Within HSE06 hybrid DFT, an Ir substitutional on Ga (IrGa) in monoclinic Ga₂O₃ (charge +2, spin 1, on the Ga site with 6 O at a mean 2.00 Å, about Cs symmetry) is found to have an integrated spin density summed over all Ga sites of 0.02 electrons, an integrated spin density summed over all Ir sites of 1.20 electrons and an integrated spin density summed over all O sites of 0.78 electrons. Within PBEsol on HSE06 geometries, a complex of a Li substitutional on Ga and an In substitutional on Ga (LiGa–InGa) in GaN (charge 0, spin 1, about C1 symmetry) is found to have an integrated spin density summed over all Ga sites of 0.00 electrons, an integrated spin density summed over all In sites of 0.00 electrons, an integrated spin density summed over all Li sites of 0.04 electrons and an integrated spin density summed over all N sites of 1.95 electrons.